When tetragonal C3HfNbW (space group I4mm, #107) is calculated with r²SCAN, the calculated density is 12.05 g/cm3, the mean distance to the closest neighbouring atom is 2.210 Å, the lattice constant a is 3.172 Å, the unit-cell edge length c is 13.46 Å and the average nearest-neighbor distance at the 6-coordinate W site is 2.233 Å.